GGA-PBEsol predicts that orthorhombic Ti4N (Cmmm) has a ΔHf of -0.84 eV/atom.